Co2Pt3Ni (space group P-3m1) / PBEsol / transverse speed of sound in a polycrystal: 2.630 km/s / elastic Debye temperature: 372.0 K
AgCdGaTeSe2 (space group Cc) / PET-OMat-S (machine-learned potential) / transverse speed of sound in a polycrystal: 1.670 km/s / elastic Debye temperature: 181.4 K
FeAgPd5Cu2 (space group Fmm2) / MACE-MPA-0 (machine-learned potential) / transverse speed of sound in a polycrystal: 2.217 km/s / elastic Debye temperature: 303.0 K
ordered Ga0.5Al0.5P0.25Sb0.25As0.5 (space group Pm) / r²SCAN / transverse speed of sound in a polycrystal: 3.182 km/s / elastic Debye temperature: 366.3 K
Nb2CoIrPb2 (space group P-4m2) / HSE06 / transverse speed of sound in a polycrystal: 2.303 km/s / elastic Debye temperature: 287.1 K
K5RbAu2Br4 (space group C2) / PBEsol / transverse speed of sound in a polycrystal: 1.356 km/s / elastic Debye temperature: 135.9 K
ordered Zn0.5Hg0.5Se (space group Cm) / PBEsol / transverse speed of sound in a polycrystal: 1.664 km/s / elastic Debye temperature: 189.4 K
ordered Ba0.5Sr3.5PdAu3 (space group Fmm2) / MACE-MPA-0 (machine-learned potential) / transverse speed of sound in a polycrystal: 1.516 km/s / elastic Debye temperature: 161.6 K
ZnGa2PoTe3 (space group Cm) / PET-MAD-S 1.6 (machine-learned potential) / transverse speed of sound in a polycrystal: 1.870 km/s / elastic Debye temperature: 196.3 K
MnPd4Cu2Ni2 (space group Imm2) / MACE-MPA-0 (machine-learned potential) / transverse speed of sound in a polycrystal: 2.510 km/s / elastic Debye temperature: 350.8 K
PdPtNi4B2 (space group Amm2) / r²SCAN / transverse speed of sound in a polycrystal: 2.164 km/s / elastic Debye temperature: 334.6 K
La2Mn2Rh3B4 (space group Fmmm) / MACE-MPA-0 (machine-learned potential) / transverse speed of sound in a polycrystal: 2.773 km/s / elastic Debye temperature: 380.5 K
Co2Ni4Al9 (space group R3) / PET-OMat-S (machine-learned potential) / transverse speed of sound in a polycrystal: 4.050 km/s / elastic Debye temperature: 558.8 K
Co2NiPd2Pt5Cu6 (space group P1) / PET-OMat-S (machine-learned potential) / transverse speed of sound in a polycrystal: 2.053 km/s / elastic Debye temperature: 289.5 K
W6P5N (space group P-62m) / SevenNet-l3i5 (machine-learned potential) / transverse speed of sound in a polycrystal: 2.718 km/s / elastic Debye temperature: 380.9 K
Pd3Pt3AlIn (space group C2/m) / r²SCAN / transverse speed of sound in a polycrystal: 2.099 km/s / elastic Debye temperature: 283.0 K
ordered KSn2Se0.5S3.5 (space group P1) / PET-MAD-S 1.6 (machine-learned potential) / transverse speed of sound in a polycrystal: 1.620 km/s / elastic Debye temperature: 172.8 K
TlHfSe2Cl (space group P21/m) / PBEsol / transverse speed of sound in a polycrystal: 1.314 km/s / elastic Debye temperature: 144.3 K
V12GeAs3 (space group Fm-3) / PET-OMat-S (machine-learned potential) / transverse speed of sound in a polycrystal: 3.373 km/s / elastic Debye temperature: 472.8 K
CoPtB2 (space group C2/m) / PBEsol / transverse speed of sound in a polycrystal: 2.301 km/s / elastic Debye temperature: 370.8 K
CoPtCuAl5 (space group P4mm) / PBEsol / transverse speed of sound in a polycrystal: 2.620 km/s / elastic Debye temperature: 365.7 K
MnCo2Fe3 (space group P-3m1) / MEAM (force field) / transverse speed of sound in a polycrystal: 3.019 km/s / elastic Debye temperature: 444.0 K
Ni6Au2Sn4BiSb (space group P1) / PET-OMat-S (machine-learned potential) / transverse speed of sound in a polycrystal: 1.889 km/s / elastic Debye temperature: 240.9 K
TiNb2Si3Ge3 (space group C2) / HSE06 / transverse speed of sound in a polycrystal: 4.546 km/s / elastic Debye temperature: 604.1 K
HfLi2Au2Hg (space group Cm) / PBEsol / transverse speed of sound in a polycrystal: 1.405 km/s / elastic Debye temperature: 181.5 K
ordered Mg0.2Zn0.8Se0.2Te0.3S0.5 (space group Pm) / SevenNet-l3i5 (machine-learned potential) / transverse speed of sound in a polycrystal: 2.134 km/s / elastic Debye temperature: 246.6 K
ordered YAgTe0.5S1.5 (space group Cm) / PET-OMat-S (machine-learned potential) / transverse speed of sound in a polycrystal: 2.170 km/s / elastic Debye temperature: 250.9 K
ordered Hf0.5Zr0.5PdGe (space group Pmn21) / PBEsol / transverse speed of sound in a polycrystal: 2.857 km/s / elastic Debye temperature: 371.8 K
CoNi2Cu5 (space group R3m) / PBEsol / transverse speed of sound in a polycrystal: 2.841 km/s / elastic Debye temperature: 427.2 K
Mn2CoIrNi5 (space group Cm) / MACE-MPA-0 (machine-learned potential) / transverse speed of sound in a polycrystal: 3.025 km/s / elastic Debye temperature: 440.3 K
IrFe3Ru5 (space group Imm2) / PET-OMat-S (machine-learned potential) / transverse speed of sound in a polycrystal: 3.561 km/s / elastic Debye temperature: 500.2 K
IrPt7Ni2 (space group Cm) / SevenNet-l3i5 (machine-learned potential) / transverse speed of sound in a polycrystal: 1.878 km/s / elastic Debye temperature: 255.2 K